Task: estimate the PET-MAD-S 1.6 (machine-learned potential) result for monoclinic In₃Bi₆SbAs₂ (C2/m, No. 12).
Answer: G_Hill 18.88 GPa, modulus of elasticity (Hill average) 50.03 GPa, Poisson's ratio (Voigt–Reuss–Hill average) 0.325, polycrystalline longitudinal sound velocity 2.896 km s⁻¹, vt (polycrystal) 1.475 km s⁻¹ and Debye temperature (elastic) 158.7 K

Task: estimate the GGA-PBEsol result for Sr4Ag3Sn (Pmm2).
Answer: heat of formation -0.36 eV per atom

Q: What does DD-RSH-CAM give for K2MgBr2Cl2 (I4/mmm)?
A: The computed smallest direct gap is 7.676 eV.

Q: What does PET-MAD-S 1.6 (machine-learned potential) give for tetragonal CdSb₂ (I4₁22, No. 98)?
A: The B0 is 32 GPa.

Task: estimate the PET-OMAD-S (machine-learned potential) result for Sc5AlB2N8 (P3m1) (at 3 GPa).
Answer: atomic volume 11.5 Å³/atom

Q: What does HSE06+BSE give for KScC2O6 (R-3) (on the lattice of KTlC2O6)?
A: The median optical excitation energy is 8.939 eV.

Task: estimate the r2SCAN+rVV10 result for K3MnCl5 (I4/mcm).
Answer: magnetic moment 0.56 Bohr magnetons per atom

Q: What does GGA-PBEsol give for trigonal RbTlZn₂As₂ (P-3m1, No. 164)?
A: The G_Hill is 22.81 GPa, the modulus of elasticity (Hill average) is 56.96 GPa, the second-order elastic constant C11 is 97.76 GPa, the second-order elastic constant C12 is 36.21 GPa and the second-order elastic constant C13 is 16.54 GPa.